First-principles data

Formula  Symmetry  Case  Functional  Remark  Result
ordered Sr0.5Ca0.5Ga2  F-43m  Na at the Sr position, x_Na = 12.5%  DFT-r2SCAN  -  average nearest-neighbor distance at the 16-coordinate dopant site 3.309 Å
Rb2K4Tl2SeCl7  P1  long dopant–dopant distance  Hartree-Fock  doubtful: it includes the strain energy of another functional's geometry  pair interaction energy (negative = attractive) -1.312 eV